rev-vdW-DF2 on r2SCAN+rVV10 geometries predicts that one CO2 molecule in amorphous SiO₂ network (single-cell bottleneck in a ring containing 9 silicon and 9 oxygen atoms, center-to-nearest-atom distance 2.2 Å in the pristine glass, closest approach 2.49 Å between C and O) (remark: not checked against measurements; a learned potential made the glass) has a permeation activation energy E_P (maximum along the most favorable pathway through the glass, measured from the free gas) of 0.71 eV and a bottleneck energy of the easiest diffusion path through the glass, relative to the most stable site of 1.14 eV.